DFT results

Compound & Symmetry & System & Functional & Lowest optical phonon at the zone centre (negative if imaginary) [cm⁻¹] \\
\hline
hexagonal WC & P-6m2 & +1.2% shear strain between [1-100] and [11-20] & PBEsol & 591.0 \\
Ni2Si & Fm-3m & - & r2SCAN & 250.0 \\
2H-tungsten(IV) selenide & P63/mmc & -1% biaxial strain in the (0001) plane & GFN1-xTB (tight binding) & 24.08 \\
Mg2Cd4BeSe7 & R3m & - & PET-MAD-S 1.6 (machine-learned potential) & 22.27 \\